DFT results

1. ordered ZrVW0.5Mo0.5 (C2/m): SevenNet-0 (machine-learned potential) enthalpy of formation -0.14 eV atom⁻¹
2. NiRhCo2 (R-3m): GGA-PBE enthalpy of formation 0.07 eV atom⁻¹